Computed values

compound & case & functional & remark & initial-state B 1s core-level shift (CLS, binding-energy scale) from pristine bulk for one atom in the shell 3.6 Å from the defect center, higher in value of the shell's 2 site classes [eV] \\
\hline
hexagonal boron nitride & magnesium dopant on a boron site next to a vacant boron site (MgB–VB), -2 charge state, lattice parameters fixed at experimental values & r2SCAN & such values missed their lab check, which had only other elements & -2.07 \\